MACE-MPA-0 (machine-learned potential) predicts that the (100) surface of Y2Ge3N4O3 in P-421m (3.9 Å film) has an E_surf of 1.69 J/m^2.